{"compound": "HfZrC2", "space_group": "P4/mmm", "system": "on the lattice of HfTiC2", "method": "r2SCAN+rVV10", "calculated bandgap [eV]": 0.00}
{"compound": "AlB2N3", "space_group": "C2/m", "system": "1.5 GPa", "method": "HSE06@PBE", "calculated bandgap [eV]": 4.31}
{"compound": "ordered Sc0.5In0.5N", "space_group": "Pmn21", "method": "PBEsol", "calculated bandgap [eV]": 1.53}
{"compound": "ordered Mg0.5Hg0.5Te", "space_group": "R3m", "method": "PBEsol", "calculated bandgap [eV]": 0.23}
{"compound": "Hf4SO7", "space_group": "P1", "system": "uniaxial strain ε = +1% along [010]", "method": "LDA", "calculated bandgap [eV]": 3.11}
{"compound": "ScSbSeTe2", "system": "2D slab", "method": "LDA", "calculated bandgap [eV]": 0.95}
{"compound": "LiF", "space_group": "Fm-3m", "system": "+0.5% uniaxial strain along [001]", "method": "GW (G0W0 from PBE)", "calculated bandgap [eV]": 13.27, "expt.": "unstrained LiF (rock-salt, Fm-3m): band gap = 14.0 eV (approximate)"}
{"compound": "ScGa2BP4", "space_group": "Pm", "system": "8 GPa", "method": "PBE0", "calculated bandgap [eV]": 1.97}